When CsCl-type RuTi(110) (6.5-Å-thick slab) is calculated with r²SCAN, the work function is 4.62 eV.